Calculated properties

α-cristobalite SiO2(101) with 4.9 Si-H per nm², O atom (in HO2; bonded to O, and to Si of the surface) of reacted O2 (turned into HO2 (with H from the slab, on Si)), coverage 0.61 per nm² / HSE06 ΔSCF on r2SCAN+rVV10 geometries (remark: its lab check passed, but had no case like this; other products may be lower; less sure, as electrons probably drifted into a level that the hole pulls down) / O 1s core ionization energy (relative to the vacuum level of the surface with no adsorbate, calibrated using one experimental peak): 539.06 eV / O 1s relative binding energy (substrate line set to zero): 1.43 eV
otherwise clean AlN(10-10), reaction C2H5* + H* → C2H6(g) (recombinative desorption) at two top atoms that face each other across a trough (Al-C2H5 and N-H), 1.23 nm² cell / r2SCAN+rVV10 (remark: its k-points omit Γ, so the gap may be too wide; the initial surface has a lower form) / highest occupied level of the slab relative to the vacuum level before the reaction: -5.41 eV / vacuum-referenced LUMO level of the slab prior to the reaction: -2.73 eV
OH-covered 4H-SiC (0001) face (one OH per topmost silicon atom), surface O atom (bonded to Si, and to Si of the adsorbate; level with the adsorbate-free surface's top heavy atom) beside the adsorbed product of the step O-H* + SiH3(NiPr2) → O-SiH3* + HNiPr2, adsorbate coverage of 1.02 per nm² / r2SCAN+rVV10 (remark: an idealized termination; the product may have lower forms) / oxygen–silicon bond length: 1.62 Å / surface–adsorbate O–Si bond length: 1.62 Å
MoP in P6̄m2, lanthanum-for-molybdenum substitution (La_Mo) / r2SCAN (remark: not checked against measurements) / defect formation energy of dissolved La, chemical potentials fixed by bulk La and bulk Mo: 2.77 eV
SiO₂/Si₃N₄, Si atom (bonded to 1 O at 1.61 Å and 3 N at 1.69 to 1.82 Å; bonded to the added O; 2.3 Å into the amorphous Si3N4 from the interface) at interstitial O (charge -2; 2.6 Å into the amorphous Si3N4 from the interface) in a stack / HSE06 (remark: one small model of the interface) / IAO atomic charge of silicon in the electronic ground state: 1.57 e
(111) face of bare aluminum, ordered monolayer of the thiol C8H18S (R-SH → RS* + ½ H2, R = octyl), 1-molecule cell, 4.84 molecules/nm² / rev-vdW-DF2 (remark: not checked against measurements; a thicker slab binds a little more weakly) / monolayer formation energy per molecule from the uncoated substrate and the vapor (negative values favorable): -1.75 eV / areal reaction energy ΔE/A (uncoated surface and gas as reference, ΔE < 0 favorable): -8.4 eV/nm²
gas-phase reaction Rh(Me-amd)(C2H4)2 → Rh(C2H4)2 + Me-amd, Me-amd: N,N'-dimethylacetamidinato / a collision-limit estimate on ωB97M-V//PBE0-D3(BJ) (remark: not checked against measurements; unsure, as CCSD(T) disagrees) / log10 of the upper limit to the high-pressure-limit rate constant (s⁻¹) at 200 °C: -13.6
tungstenite (WS₂) in P6₃/mmc, tantalum-for-tungsten substitution paired with a nitrogen-for-sulfur substitution (Ta_W–N_S), 2H polytype, at the measured lattice, charge 0, Cs symmetry, local vibrational mode: the 2nd highest of 4, mainly a stretch of Ta-N / r2SCAN / change in harmonic vibrational frequency on ¹⁵N labelling of the ¹⁴N atom of the defect: -19.4 1/cm
amorphous ternary oxide containing indium and gallium in a mole ratio of 2 to 1, In atom (with a share of the trapped electrons; neighbours O at 2.16, 2.18, 2.18 and 2.21 Å; nearest metal In at 2.83 Å; 2.98 Å from the defect) at interstitial H (charge -1; as a hydroxyl; nearest metals In at 2.8 Å, In at 2.9 Å, Ga at 2.9 Å, In at 3.0 Å and In at 3.1 Å) / LAK ΔSCF on r2SCAN geometries (remark: not checked against measurements; a learned potential made the glass; metals trap two of the electrons, and in HSE06 such forms are almost never as stable as charge +1; includes a lasting rearrangement of the glass; without the cell's charged background, about 0.2 eV higher per unit of positive charge) / core-electron binding energy shift ΔCEBE of In 3d from the In mean in the defect-free film: -0.19 eV
amorphous 2:3:1 indium-gallium-zinc oxide, In atom (bonded to 6 O; 2.60 Å from the defect) at interstitial H (charge +1; as a hydroxyl; nearest metals In at 2.5 Å, In at 2.6 Å, In at 2.8 Å, In at 2.9 Å and Ga at 3.1 Å) / r2SCAN (remark: such values missed their lab check, which had only other elements; a learned potential made the glass) / C_Q (e²qQ/h) of ¹¹⁵In: 156 MHz / EFG asymmetry parameter η: 0.79
gaseous AlCl2(OMe), name: dichloro(methoxo)aluminium / binary-encounter-Bethe (BEB) theory on Hartree-Fock orbitals with an ωB97M-V threshold (remark: this method missed its lab check) / peak value of the total electron ionisation cross-section Q_ion: 12.5 Å²
rutile MgF₂ in P4₂/mnm, interstitial gold atom (Auᵢ) / G₀W₀@r2SCAN + r2SCAN relaxation energies (remark: a lower state may be missing; spin-orbit coupling matters here, and is left out; less sure for a partly filled d or f shell; the host's gap may be too narrow; not converged with the cell's size; not checked against measurements) / (-1/+1) transition level above the valence band: 7.55 eV